Computed values

Task: estimate the r2SCAN+rVV10 result for (cyclopentadienyl)indium adsorbed on a full inhibitor layer of aniline (bound by aniline → C6H6N* + ½ H2; 4.5 per nm²), less one molecule per cell, on TiN (100), bare (1.78 nm² cell) (remark: not checked against measurements; its electronic state is in doubt).
Answer: molecular adsorption energy, E(surface + molecule) − E(surface) − E(molecule) -0.52 eV

Task: estimate the r2SCAN+rVV10 result for diethylzinc adsorbed on a full inhibitor layer of butanethiol (bound by BuSH + OH* → C4H9S* + H2O; 3.3 per nm²) on amorphous HfO2 with 6.7×10¹⁴ OH/cm² (1.19 nm² cell) (remark: not checked against measurements; one patch of a glass that a learned potential made).
Answer: molecular adsorption energy, E(surface + molecule) − E(surface) − E(molecule) -0.67 eV

Q: What does optB88-vdW//r2SCAN+rVV10 give for tricarbonyl(trimethylenemethane)ruthenium adsorbed on a full inhibitor layer of butyl(dimethylamino)dimethylsilane (bound by SiMe2(nBu)(NMe2) → SiC8H20N* + ½ H2; 1.9 per nm²) on bare Ru(0001) (1.57 nm² cell) (remark: not checked against measurements; it binds more strongly between the inhibitors)?
A: The molecular adsorption energy, E(surface + molecule) − E(surface) − E(molecule) is -0.64 eV.

Task: estimate the HSE06-D3(BJ)//r2SCAN+rVV10 result for bis(ethylbenzene)molybdenum adsorbed on a-SiO2 (4.1 Si-CH3/nm²) (1.45 nm² cell) (remark: not checked against measurements; one patch of a glass that a learned potential made; the slab may have a lower form).
Answer: molecular adsorption energy, E(surface + molecule) − E(surface) − E(molecule) -0.82 eV

Q: What does rev-vdW-DF2//r2SCAN+rVV10 give for NH3 adsorbed on a full inhibitor layer of butanethiol (bound by BuSH → C4H9S* + ½ H2; 6.1 per nm²) on clean tungsten (110) surface (1.48 nm² cell) (remark: r2SCAN+rVV10 missed its lab check on layers' densities and losses; includes a rearrangement of the surface)?
A: The molecular adsorption energy, E(surface + molecule) − E(surface) − E(molecule) is -0.09 eV.

Task: estimate the r2SCAN+rVV10 result for MoO2Cl2 adsorbed on a full inhibitor layer of acetic acid (bound by AcOH → C2H3O2* + ½ H2; 6.7 per nm²), less one molecule per cell, on clean copper (111) surface (1.48 nm² cell) (remark: not checked against measurements; a small barrier may precede the bound state; the inhibitors move aside, over an unknown barrier).
Answer: molecular adsorption energy, E(surface + molecule) − E(surface) − E(molecule) -1.79 eV